PBEsol run on HfN (hafnium nitride) (space group Fm-3m), tantalum atoms randomly occupying hafnium lattice sites, 12.0 defects per 100 lattice sites, i.e. 24% of the Hf sublattice finished: typical distance from Ta to the nearest Ta = 3.02 Å, typical distance from Ta to the nearest Hf = 3.08 Å, typical distance from Ta to the nearest N = 2.20 Å, typical distance from Hf to the nearest Hf = 3.13 Å, typical distance from Hf to the nearest N = 2.21 Å, typical distance from N to the nearest N = 3.11 Å